{"formula": "LaPd6Al12", "sg": "R-3m", "xc": "DFT-r2SCAN", "remark": "metallic, and in good metals electrons carry most of the heat", "ratio of bulk to shear moduli (K/G)": 2.32, "speed of sound (longitudinal) [km s⁻¹]": 5.66, "transverse sound velocity [km s⁻¹]": 2.96, "Debye-averaged speed of sound [km s⁻¹]": 3.31, "Debye temperature θ_D [K]": 383, "κ_min [W/(m·K)]": 0.97}